Compound; Case; Method; Remark; Result
bare TiN(100); "surface Ti atom (bonded to 5 N, and to O of the adsorbate; 0.5 Å above the adsorbate-free surface's top heavy atom) beside adsorbed atomic O, coverage 0.86 per nm²"; RPBE ΔSCF on r2SCAN+rVV10 geometries; "its lab check passed, but had no case like this; its calibration, in a metal, may not carry over; a bond of the surface opens"; core-level Ti 2p3/2 binding energy (from the Fermi level, calibrated to one measured line) 455.02 eV
clean C54 TiSi₂(001) surface; "surface Ti atom (bonded to 8 Si, and to O of the adsorbate; 0.1 Å above the adsorbate-free surface's top heavy atom; one of 2 alike) beside reacted MoO2Cl2 (split into ClMoO2 (on Si and Ti) and Cl (on Ti)), surface concentration Γ = 0.64 nm⁻²"; PBEsol ΔSCF on r2SCAN+rVV10 geometries; "its lab check passed, but had no case like this; the thin slab distorts; the surface is metastable, as it has a lower form; its calibration, in a metal, may not carry over; other products may be lower"; core-level Ti 2p3/2 binding energy (from the Fermi level, calibrated to one measured line) 454.14 eV
m-phase HfO₂(010) film between TiN(001) contacts with 7.5 added oxygen atoms per square nanometer; mean line of the regular Ti atoms inside the electrode in a stack; LAK ΔSCF on r2SCAN geometries; one small model of the interface; core-level Ti 2p3/2 binding energy (from the Fermi level, calibrated to one measured line) 455.02 eV
fluorinated anatase TiO2(001), with 4.7 terminal F per nm²; -; r2SCAN ΔSCF on r2SCAN+rVV10 geometries; "its lab check passed, but had no case like this; the real surface's full reconstruction is left out; its calibration, in a metal, may not carry over"; core-level Ti 2p3/2 binding energy (interior line, about 5 Å deep, from the vacuum level, calibrated to one measured line) 464.37 eV